[r²SCAN] SnMn2O6 (Pbcn): volume = 9.9 Å³ per atom
[r²SCAN] Ni2BeSi (P21): bulk modulus = 204 GPa